When HfMnRhGe (F-43m) is calculated with BLYP (remark: doubtful: differences from other cells or methods may come from unequal k-meshes, smearings or other settings), the GH is 53.85 GPa, the VRH-averaged elastic modulus E is 145.6 GPa, the elastic stiffness constant C11 is 253.7 GPa, the elastic stiffness constant C12 is 119.4 GPa and the elastic stiffness constant C44 is 46.45 GPa. We ran PET-OMat-S (machine-learned potential) on Cr3Cu (P6_3/mmc) and found that its GH is 63.34 GPa, its VRH-averaged elastic modulus E is 169.9 GPa, its Poisson's ratio νH in the Hill approximation is 0.341, its speed of sound (longitudinal, polycrystalline) is 5.819 km/s, its transverse wave speed cT in a polycrystalline solid is 2.857 km/s and its Debye temperature from elastic constants is 420.2 K. When L12 triiron aluminide (Pm-3m) is calculated with MACE-MPA-0 (machine-learned potential), the GH is 43.42 GPa, the VRH-averaged elastic modulus E is 119.8 GPa, the elastic stiffness constant C11 is 172.8 GPa, the elastic stiffness constant C12 is 163.2 GPa, the elastic stiffness constant C44 is 122.7 GPa and the Poisson's ratio νH in the Hill approximation is 0.380. As measured, Fe3Al (Fm-3m) has a Young's modulus of 141 GPa. When CaBi4O6Br2 (I4/mmm) is calculated with HSE06+D3(BJ), the GH is 38.21 GPa, the VRH-averaged elastic modulus E is 93.87 GPa, the elastic stiffness constant C11 is 149.8 GPa, the elastic stiffness constant C12 is 88.28 GPa, the elastic stiffness constant C13 is 28.56 GPa and the elastic stiffness constant C33 is 47.69 GPa. We ran PET-OMat-S (machine-learned potential) on LaCoGeN (P4/nmm) and found that its GH is 63.36 GPa, its VRH-averaged elastic modulus E is 163.1 GPa, its elastic stiffness constant C11 is 184.8 GPa, its elastic stiffness constant C12 is 87.66 GPa, its elastic stiffness constant C13 is 93.56 GPa and its elastic stiffness constant C33 is 239.2 GPa. We ran EAM (force field) on Co5Ni3Pt2 (Amm2) and found that its GH is 62.03 GPa, its VRH-averaged elastic modulus E is 168.6 GPa, its Poisson's ratio νH in the Hill approximation is 0.359, its speed of sound (longitudinal, polycrystalline) is 4.770 km/s, its transverse wave speed cT in a polycrystalline solid is 2.235 km/s and its Debye temperature from elastic constants is 331.8 K. We ran SevenNet-0+D3(BJ) (machine-learned potential) on LuScCu2O2Se2 (P4mm) and found that its GH is 32.58 GPa, its VRH-averaged elastic modulus E is 89.15 GPa, its elastic stiffness constant C11 is 190.1 GPa, its elastic stiffness constant C12 is 88.80 GPa, its elastic stiffness constant C13 is 82.98 GPa and its elastic stiffness constant C33 is 138.3 GPa. When CaCu6Ga2 (P4/mmm) (keeping the CaCu6Si2 lattice) is calculated with PET-OMAD-S (machine-learned potential), the GH is 37.85 GPa, the VRH-averaged elastic modulus E is 102.9 GPa, the elastic stiffness constant C11 is 194.9 GPa, the elastic stiffness constant C12 is 40.00 GPa, the elastic stiffness constant C13 is 122.0 GPa and the elastic stiffness constant C33 is 177.8 GPa. When In5AlP3Sb3 (P3m1) is calculated with GGA-PBEsol, the GH is 24.82 GPa, the VRH-averaged elastic modulus E is 64.51 GPa, the elastic stiffness constant C11 is 90.14 GPa, the elastic stiffness constant C12 is 37.99 GPa, the elastic stiffness constant C13 is 30.71 GPa and the elastic stiffness constant C33 is 103.5 GPa. We ran MACE-MPA-0 (machine-learned potential) on Hf2ZrVN4 (Pmmm) and found that its GH is 119.0 GPa, its VRH-averaged elastic modulus E is 308.2 GPa, its Poisson's ratio νH in the Hill approximation is 0.295, its speed of sound (longitudinal, polycrystalline) is 6.313 km/s, its transverse wave speed cT in a polycrystalline solid is 3.406 km/s and its Debye temperature from elastic constants is 505.4 K. When In6NSb5 (Pmm2) is calculated with PET-OMAD-S (machine-learned potential), the GH is 18.37 GPa, the VRH-averaged elastic modulus E is 48.65 GPa, the Poisson's ratio νH in the Hill approximation is 0.324, the speed of sound (longitudinal, polycrystalline) is 3.447 km/s, the transverse wave speed cT in a polycrystalline solid is 1.758 km/s and the Debye temperature from elastic constants is 187.6 K. We ran MACE-MPA-0 (machine-learned potential) on CoNi5Si3 (Amm2) and found that its GH is 75.75 GPa, its VRH-averaged elastic modulus E is 201.1 GPa, its Poisson's ratio νH in the Hill approximation is 0.327, its speed of sound (longitudinal, polycrystalline) is 6.328 km/s, its transverse wave speed cT in a polycrystalline solid is 3.208 km/s and its Debye temperature from elastic constants is 482.2 K. When PAt3 (R-3) (on the lattice of AsAt3) is calculated with PET-MAD-S 1.6+D3(BJ) (machine-learned potential), the GH is 5.97 GPa, the VRH-averaged elastic modulus E is 14.40 GPa, the elastic stiffness constant C11 is 16.60 GPa, the elastic stiffness constant C12 is 3.37 GPa, the elastic stiffness constant C13 is 4.09 GPa and the elastic stiffness constant C33 is 16.97 GPa. When Ba2CdSeO6 (Fm-3m) is calculated with BEEF-vdW, the GH is 56.92 GPa, the VRH-averaged elastic modulus E is 145.1 GPa, the elastic stiffness constant C11 is 180.7 GPa, the elastic stiffness constant C12 is 70.39 GPa, the elastic stiffness constant C44 is 58.12 GPa and the Poisson's ratio νH in the Hill approximation is 0.274. When RhNi3Ag2 (Amm2) is calculated with PET-OMat-S (machine-learned potential), the GH is 46.21 GPa, the VRH-averaged elastic modulus E is 126.0 GPa, the Poisson's ratio νH in the Hill approximation is 0.363, the speed of sound (longitudinal, polycrystalline) is 4.631 km/s, the transverse wave speed cT in a polycrystalline solid is 2.149 km/s and the Debye temperature from elastic constants is 301.3 K. We ran PET-OMAD-S+D3(BJ) (machine-learned potential) on Rb3NbSe3Te (Cc) and found that its GH is 8.37 GPa, its VRH-averaged elastic modulus E is 21.76 GPa, its highest Gamma-point phonon wavenumber of the calculated cell is 326.9 1/cm, its total energy with respect to the R3m-ordered phase is 7.362 meV per atom, its Poisson's ratio νH in the Hill approximation is 0.300 and its speed of sound (longitudinal, polycrystalline) is 2.581 km/s. When zirconium nickel tin half-Heusler is calculated with GGA-PBEsol, the GH is 79.58 GPa, the VRH-averaged elastic modulus E is 199.4 GPa, the elastic stiffness constant C11 is 257.7 GPa, the elastic stiffness constant C12 is 72.95 GPa and the elastic stiffness constant C44 is 72.02 GPa. Experiment gives ZrNiSn (F-43m) a shear modulus of 75.1 GPa (half-Heusler, isotropic polycrystal, printed as c44, RUS) and a Young's modulus of 187.7 GPa (half-Heusler, polycrystal, hot-pressed, RUS). We ran PET-OMat-S (machine-learned potential) on HgSiSe (P2_1/m) (remark: doubtful: it relaxed to a cell whose proportions differ from the given one's by over 8%) and found that its GH is 7.85 GPa, its VRH-averaged elastic modulus E is 19.59 GPa, its Poisson's ratio νH in the Hill approximation is 0.248, its speed of sound (longitudinal, polycrystalline) is 1.884 km/s, its transverse wave speed cT in a polycrystalline solid is 1.090 km/s and its Debye temperature from elastic constants is 121.9 K. When PbGe3S2Te2 (R-3m) is calculated with MACE-MPA-0 (machine-learned potential), the GH is 18.46 GPa, the VRH-averaged elastic modulus E is 49.47 GPa, the elastic stiffness constant C11 is 70.24 GPa, the elastic stiffness constant C12 is 43.00 GPa, the elastic stiffness constant C13 is 41.37 GPa and the elastic stiffness constant C33 is 71.20 GPa. We ran SevenNet-0 (machine-learned potential) on Y5CSe4 (I4/m) and found that its GH is 37.41 GPa, its VRH-averaged elastic modulus E is 95.87 GPa, its Poisson's ratio νH in the Hill approximation is 0.281, its speed of sound (longitudinal, polycrystalline) is 4.672 km/s, its transverse wave speed cT in a polycrystalline solid is 2.578 km/s and its Debye temperature from elastic constants is 301.7 K. We ran MACE-MPA-0 (machine-learned potential) on perovskite magnesium metagermanate (Pnma) and found that its GH is 112.3 GPa, its VRH-averaged elastic modulus E is 281.1 GPa, its Poisson's ratio νH in the Hill approximation is 0.252, its speed of sound (longitudinal, polycrystalline) is 8.185 km/s, its transverse wave speed cT in a polycrystalline solid is 4.713 km/s and its Debye temperature from elastic constants is 735.1 K. Measurements on MgGeO3 (ilmenite structure, R-3) find a longitudinal speed of sound of 7.97 km/s (polycrystal) and a transverse speed of sound of 4.21 km/s (polycrystal). When Ru4Si3Ge (R3) is calculated with GGA-PBEsol, the GH is 104.8 GPa, the VRH-averaged elastic modulus E is 271.7 GPa, the elastic stiffness constant C11 is 380.5 GPa, the elastic stiffness constant C12 is 154.2 GPa and the elastic stiffness constant C13 is 131.2 GPa. When Hg2GeSiP4 (I-4) is calculated with GGA-PBEsol, the GH is 40.74 GPa, the VRH-averaged elastic modulus E is 104.4 GPa, the elastic stiffness constant C11 is 118.0 GPa, the elastic stiffness constant C12 is 60.28 GPa and the elastic stiffness constant C13 is 62.82 GPa. When CuSnCl3 (Pm) is calculated with MACE-MPA-0 (machine-learned potential), the GH is 4.90 GPa, the VRH-averaged elastic modulus E is 12.55 GPa, the Poisson's ratio νH in the Hill approximation is 0.279, the speed of sound (longitudinal, polycrystalline) is 2.241 km/s, the transverse wave speed cT in a polycrystalline solid is 1.240 km/s and the Debye temperature from elastic constants is 132.3 K. We ran LDA on CdHgZnSe3 (P3m1) and found that its GH is 13.64 GPa, its VRH-averaged elastic modulus E is 38.30 GPa, its elastic stiffness constant C11 is 88.87 GPa, its elastic stiffness constant C12 is 57.34 GPa, its elastic stiffness constant C13 is 51.78 GPa and its elastic stiffness constant C33 is 99.23 GPa. We ran EAM (force field) on Co4AgTi5 (P4/mmm) (remark: doubtful: it relaxed to a cell whose proportions differ from the given one's by over 8%) and found that its GH is 39.73 GPa, its VRH-averaged elastic modulus E is 108.1 GPa, its elastic stiffness constant C11 is 174.6 GPa, its elastic stiffness constant C12 is 84.91 GPa, its elastic stiffness constant C13 is 124.2 GPa and its elastic stiffness constant C33 is 145.0 GPa. We ran SevenNet-0 (machine-learned potential) on LaCdPS (R-3m) and found that its GH is 21.53 GPa, its VRH-averaged elastic modulus E is 58.35 GPa, its elastic stiffness constant C11 is 103.5 GPa, its elastic stiffness constant C12 is 65.30 GPa, its elastic stiffness constant C13 is 51.00 GPa and its elastic stiffness constant C33 is 76.77 GPa. We ran MACE-MPA-0 (machine-learned potential) on SrNiGa6 (P4/mmm) (keeping the CaNiGa6 lattice) and found that its GH is 36.98 GPa, its VRH-averaged elastic modulus E is 95.21 GPa, its elastic stiffness constant C11 is 125.1 GPa, its elastic stiffness constant C12 is 39.33 GPa, its elastic stiffness constant C13 is 53.17 GPa and its elastic stiffness constant C33 is 131.7 GPa. When NbFe2B4 (Immm) is calculated with SevenNet-0 (machine-learned potential), the GH is 65.36 GPa, the VRH-averaged elastic modulus E is 180.8 GPa, the Poisson's ratio νH in the Hill approximation is 0.383, the speed of sound (longitudinal, polycrystalline) is 7.201 km/s, the transverse wave speed cT in a polycrystalline solid is 3.131 km/s and the Debye temperature from elastic constants is 509.6 K. When Ba2CoKN (P4/mmm) is calculated with PET-OMat-S (machine-learned potential), the GH is 24.92 GPa, the VRH-averaged elastic modulus E is 60.68 GPa, the elastic stiffness constant C11 is 64.57 GPa, the elastic stiffness constant C12 is 3.91 GPa, the elastic stiffness constant C13 is 15.48 GPa and the elastic stiffness constant C33 is 157.2 GPa. We ran rVV10 on C6H4BCl3N2Te (C2/m) and found that its GH is 4.50 GPa, its VRH-averaged elastic modulus E is 12.22 GPa and its Poisson's ratio νH in the Hill approximation is 0.358. We ran SevenNet-l3i5 (machine-learned potential) on ZrNb3Pt8 (Immm) and found that its GH is 46.12 GPa, its VRH-averaged elastic modulus E is 129.2 GPa, its Poisson's ratio νH in the Hill approximation is 0.401, its speed of sound (longitudinal, polycrystalline) is 4.202 km/s, its transverse wave speed cT in a polycrystalline solid is 1.709 km/s and its Debye temperature from elastic constants is 224.4 K.